First-principles data

r2SCAN meta-GGA predicts that ordered ScPtIn₁.₅Al₀.₅ (space group Cm, #8) has an unscreened free-carrier plasma energy ħω_p of 3.76 eV, a minimum principal-axis bare plasma energy ħω_p,min of 3.16 eV, a lowest bulk plasmon energy of 13.11 eV, a plasmonic figure of merit −ε′/ε″ at 633 nm of 0.06, a fraction of incident sunlight absorbed by an opaque specimen of 44 % and a visible transmittance T_vis at a film thickness of 10 nm of 25 %.

r2SCAN meta-GGA gives Os₃MnZr₂ (space group R-3m, #166) an unscreened free-carrier plasma energy ħω_p of 3.45 eV, a minimum principal-axis bare plasma energy ħω_p,min of 3.34 eV, a lowest bulk plasmon energy of 16.20 eV, a fraction of incident sunlight absorbed by an opaque specimen of 37 %, a visible transmittance T_vis at a film thickness of 10 nm of 14 % and a spectral width of the hyperbolic regime of 0.00 eV.

r2SCAN meta-GGA predicts that Mg4AgIn2 (space group Cmmm) has an unscreened free-carrier plasma energy ħω_p of 6.46 eV, a minimum principal-axis bare plasma energy ħω_p,min of 5.72 eV, a lowest bulk plasmon energy of 10.98 eV, a plasmonic figure of merit −ε′/ε″ at 633 nm of 0.81, a fraction of incident sunlight absorbed by an opaque specimen of 24 % and a visible transmittance T_vis at a film thickness of 10 nm of 18 %.

r2SCAN+rVV10 gives SnCuTe₂ (space group P2/m, #10) an unscreened free-carrier plasma energy ħω_p of 2.60 eV, a minimum principal-axis bare plasma energy ħω_p,min of 2.04 eV, a lowest bulk plasmon energy of 14.88 eV, a fraction of incident sunlight absorbed by an opaque specimen of 54 %, a visible transmittance T_vis at a film thickness of 10 nm of 25 % and a spectral width of the hyperbolic regime of 0.00 eV.

r2SCAN meta-GGA gives InMgCa₄ (space group C2/m, #12) an unscreened free-carrier plasma energy ħω_p of 3.96 eV, a minimum principal-axis bare plasma energy ħω_p,min of 2.84 eV, a lowest bulk plasmon energy of 9.64 eV, a plasmonic figure of merit −ε′/ε″ at 633 nm of 1.7, a fraction of incident sunlight absorbed by an opaque specimen of 30 % and a visible transmittance T_vis at a film thickness of 10 nm of 54 %.

r2SCAN meta-GGA gives Ir2Ta9S6 (space group P-62m) an unscreened free-carrier plasma energy ħω_p of 1.86 eV, a minimum principal-axis bare plasma energy ħω_p,min of 0.84 eV, a lowest bulk plasmon energy of 21.86 eV, a fraction of incident sunlight absorbed by an opaque specimen of 49 %, a visible transmittance T_vis at a film thickness of 10 nm of 24 % and a spectral width of the hyperbolic regime of 0.00 eV.

r2SCAN meta-GGA gives AlZn₄La₂Ge₃ (space group P-4m2, #115) an unscreened free-carrier plasma energy ħω_p of 3.87 eV, a minimum principal-axis bare plasma energy ħω_p,min of 2.81 eV, a lowest bulk plasmon energy of 13.58 eV, a fraction of incident sunlight absorbed by an opaque specimen of 41 %, a visible transmittance T_vis at a film thickness of 10 nm of 18 % and a spectral width of the hyperbolic regime of 0.00 eV.

r2SCAN meta-GGA gives Rh₅LaSbP₂ (space group P4/mmm, #123) an unscreened free-carrier plasma energy ħω_p of 3.98 eV, a minimum principal-axis bare plasma energy ħω_p,min of 3.17 eV, a lowest bulk plasmon energy of 12.50 eV, a fraction of incident sunlight absorbed by an opaque specimen of 44 %, a visible transmittance T_vis at a film thickness of 10 nm of 26 % and a spectral width of the hyperbolic regime of 0.00 eV.

r2SCAN meta-GGA gives Cu₂Pt₉Nb (space group P4/mmm, #123) an unscreened free-carrier plasma energy ħω_p of 4.31 eV, a minimum principal-axis bare plasma energy ħω_p,min of 3.73 eV, a plasmonic figure of merit −ε′/ε″ at 633 nm of 0.34, a fraction of incident sunlight absorbed by an opaque specimen of 31 %, a visible transmittance T_vis at a film thickness of 10 nm of 13 % and a spectral width of the hyperbolic regime of 0.00 eV.

r2SCAN meta-GGA gives CrMoW₂ (space group P4/mmm, #123) an unscreened free-carrier plasma energy ħω_p of 5.72 eV, a lowest bulk plasmon energy of 15.82 eV, a fraction of incident sunlight absorbed by an opaque specimen of 36 %, a visible transmittance T_vis at a film thickness of 10 nm of 15 %, a spectral width of the hyperbolic regime of 0.00 eV and an avg. Im ε_inter for λ from 800 to 2500 nm of 59.

r2SCAN meta-GGA gives Al₂Pd₃ (space group P6₃/mmc, #194) an unscreened free-carrier plasma energy ħω_p of 3.61 eV, a minimum principal-axis bare plasma energy ħω_p,min of 3.31 eV, a lowest bulk plasmon energy of 16.84 eV, a plasmonic figure of merit −ε′/ε″ at 633 nm of 0.31, a fraction of incident sunlight absorbed by an opaque specimen of 36 % and a visible transmittance T_vis at a film thickness of 10 nm of 22 %.

r2SCAN meta-GGA gives HfTiFe2 (space group P4/mmm) an unscreened free-carrier plasma energy ħω_p of 3.37 eV, a lowest bulk plasmon energy of 16.38 eV, a fraction of incident sunlight absorbed by an opaque specimen of 46 %, a visible transmittance T_vis at a film thickness of 10 nm of 13 %, a spectral width of the hyperbolic regime of 0.00 eV and an avg. Im ε_inter for λ from 800 to 2500 nm of 21.

r2SCAN meta-GGA predicts that Al₄Ga₇Zn (space group P-1, #2) has an unscreened free-carrier plasma energy ħω_p of 10.83 eV, a minimum principal-axis bare plasma energy ħω_p,min of 10.25 eV, a lowest bulk plasmon energy of 14.39 eV, a plasmonic figure of merit −ε′/ε″ at 633 nm of 3.3, a fraction of incident sunlight absorbed by an opaque specimen of 7 % and a visible transmittance T_vis at a film thickness of 10 nm of 8 %.

r2SCAN meta-GGA predicts that NiVNb (space group Amm2, #38) has an unscreened free-carrier plasma energy ħω_p of 2.08 eV, a minimum principal-axis bare plasma energy ħω_p,min of 1.91 eV, a lowest bulk plasmon energy of 10.04 eV, a plasmonic figure of merit −ε′/ε″ at 633 nm of 0.10, a fraction of incident sunlight absorbed by an opaque specimen of 35 % and a visible transmittance T_vis at a film thickness of 10 nm of 15 %.

r2SCAN meta-GGA gives Ga₃Rh₄Mg₂ (space group C2/m, #12) an unscreened free-carrier plasma energy ħω_p of 4.63 eV, a minimum principal-axis bare plasma energy ħω_p,min of 2.63 eV, a lowest bulk plasmon energy of 18.13 eV, a fraction of incident sunlight absorbed by an opaque specimen of 44 %, a visible transmittance T_vis at a film thickness of 10 nm of 26 % and a spectral width of the hyperbolic regime of 0.00 eV.

r2SCAN meta-GGA gives Al₂Au₄Cu (space group R-3m, #166) an unscreened free-carrier plasma energy ħω_p of 7.13 eV, a minimum principal-axis bare plasma energy ħω_p,min of 5.42 eV, a plasmonic figure of merit −ε′/ε″ at 633 nm of 1.8, a fraction of incident sunlight absorbed by an opaque specimen of 21 %, a visible transmittance T_vis at a film thickness of 10 nm of 35 % and an avg. Im ε_inter for λ from 800 to 2500 nm of 60.